First-principles data

crystal, space group, theory, result
Sc2ZrN3, P-3m1, DFT (r2SCAN), ρ 5.33 g/cc; E_hull (compound itself excluded from the hull) 11 meV atom⁻¹; cohesive energy 6.82 eV atom⁻¹; D(E_F) 0.16 per eV per atom
wurtz-kesterite Ag2ZnSiS4, -, DFT (r2SCAN), atomic volume 20.9 Å³ per atom